Q: What does HSE06 hybrid DFT give for the (010) Pd6Cu5Ge surface in Cmmm, orthorhombic (film 18.9 angstroms in thickness)?
A: The vacuum work function is 4.72 eV.